crystal	case	method	effective coordination number (ECN) of S	average bond distance of S to its bonded neighbors [Å]
non-polar orthorhombic (Pbcn) Hf0.5Zr0.5O2 with S on 3.12% of the anion sites	fully relaxed Hf16Zr16O62S2 supercell, one special quasi-random structure	r2SCAN+rVV10	3.7	2.531